1. alpha-cristobalite GeO2 [P4_12_12]: GGA-PBEsol theoretical smallest direct gap 3.375 eV [measured: GeO2 (rutile, P42/mnm): band gap = 4.68 eV]
2. In3Al2P4Sb [R3m]: HSE theoretical smallest direct gap 1.081 eV
3. Li2Cu2TiS4(001) [I-42m], 11.2-Å-thick slab: HISS theoretical smallest direct gap 3.361 eV
4. Cs2AgIrCl6 [Fm-3m]: HSE theoretical smallest direct gap 2.149 eV
5. MgMn2O8 [P-3m1]: r2SCAN+D3(BJ) theoretical smallest direct gap 1.911 eV
6. CdZn4Se2Te3 [Cm], (010) surface, 8.5 Å film: HSE theoretical smallest direct gap 2.562 eV
7. HfSeH2 [R-3m]: HSE12s+SOC theoretical smallest direct gap 1.605 eV, hole mass (harmonic mean over directions) 0.508 m_e
8. In2Ga2S3Se3(100) [C2], 4.8-Å-thick slab: HSE theoretical smallest direct gap 1.601 eV